We ran PBEsol on HSE06 geometries on B on Ga's site next to interstitial N in wurtzite GaN [P63mc] (charge +1, spin 1, about Cs symmetry, nucleus: Ga with 4 N at 1.96 to 2.03 Å, 3.37 Å from the atom with the most spin) and found that its CQ(⁶⁹Ga) is -9.32 MHz and its net unpaired spin inside the atomic Voronoi polyhedron is 0.005 electrons.
When the O–Ga complex (O_i–Ga_Zn) in InGaZnO4 [P2/m] (Ga and Zn ordered in rows, charge 0, spin 1/2, about C1 symmetry, nucleus: Ga with 5 O at 1.82 to 2.25 Å, 4.21 Å from the atom with the most spin) is calculated with DD-PBE0 on HSE06 geometries (remark: this charge is never the stable one), the CQ(⁶⁹Ga) is 19.8 MHz and the net unpaired spin inside the atomic Voronoi polyhedron is 0.003 electrons.
We ran PBEsol on HSE06 geometries on the vacancy–Ge complex (V_Ga–Ge_Ga) in beta-Ga2O3 (charge 0, spin 1, on the Ga site with 4 O at a mean 1.84 Å and the Ga site with 4 O at a mean 1.84 Å, about C2h symmetry, nucleus: Ga with 4 O at 1.83 to 1.86 Å, 4.28 Å from the atom with the most spin, mean of 2 alike) and found that its CQ(⁶⁹Ga) is 14.7 MHz and its net unpaired spin inside the atomic Voronoi polyhedron is 0.000 electrons.